First-principles data

- unpassivated Al(111) surface, reaction H2O → OH* + H* (dissociative adsorption), 1.10 nm² cell: r²SCAN+rVV10 R(H-O) in the transition-state geometry, bond broken 1.36 Å, lower bound on the imaginary vibrational wavenumber of the transition state 1354 cm-1